CuNbCO5 [Pbca, orthorhombic] was studied in r2SCAN+rVV10, where its formation enthalpy equals -1.84 eV atom⁻¹.

CuRuO4 [P21/c, monoclinic] was studied in r2SCAN+rVV10, where its formation enthalpy equals -0.89 eV atom⁻¹.